Na3LiSe2 (P-4m2) by PBEsol -> elastic constant C13 15.88 GPa, elastic constant C33 49.93 GPa, elastic constant C44 10.88 GPa, isotropic Poisson ratio (VRH) 0.286, longitudinal sound velocity vl (polycrystalline) 4.102 km/s, transverse elastic wave velocity in the polycrystal 2.246 km/s
Ti2PdN (R-3m) by PBEsol -> elastic constant C13 119.6 GPa, elastic constant C33 390.1 GPa, elastic constant C44 62.17 GPa, directionally averaged bare plasma frequency 3.833 eV, in-plane Drude plasma frequency 4.343 eV, directionally averaged resistivity–mean free path product 12.77 10⁻¹⁶ Ω m²